Computed values

Q: What does HSE06 on r2SCAN geometries give for an O atom (neighbours Ga at 1.85 Å (which has 3 O), Zn at 2.02 Å (4 O), In at 2.20 Å (5 O), Zn at 2.29 Å (4 O); 2.61 Å from the defect) at an O vacancy (charge +1; the missing O was bonded to 1 In, 1 Ga and 1 Zn; nearest metals Ga at 1.9 Å, Zn at 2.3 Å, In at 2.5 Å, Zn at 3.2 Å and In at 3.4 Å) in a-InGaZnO$_4$ (remark: a learned potential made the glass; it may ionize in a larger cell; this form is never the stable one in HSE06)?
A: The net s spin on the atom (in its PAW sphere) is 0.009 electrons and the net p spin on the atom (in its PAW sphere) is 0.046 electrons.